Simulation summary

[DFT-PBEsol] CsLiZrF6 (No. 149), (0001)-plane biaxial strain: +1.5%: cell volume per atom = 18.8 Å³ per atom
[DFT-HSE06] Cs2ZnClI3 (No. 71): formation energy = -1.38 eV per atom
[r2SCAN+rVV10] TaNbNi3 (No. 99): mean density of states in a window of roughly ±0.2 eV centred on E_F = 0.511 states/eV per atom
[PET-MAD-S 1.6 (machine-learned potential)] Sc3IrRhGe (No. 139) (remark: doubtful: it relaxed to a cell whose proportions differ from the given one's by over 8%; without LO-TO splitting): maximum zone-center phonon frequency (no LO-TO splitting) = 295 cm-1